Bi2IO4Tm (space group P4/mmm, No. 123), 300 K; r2SCAN; median group velocity vg of the heat carriers in the direction of maximum thermal conductivity: 1.7 km s⁻¹; median phonon lifetime (heat-carrying modes, κ_max direction): 9.5 ps
orthorhombic PdSe2, 600 K; r²SCAN+rVV10; median vg (heat carriers, lowest-κ direction): 0.96 km s⁻¹; median relaxation time τ of the heat carriers in the most thermally resistive direction: 24 ps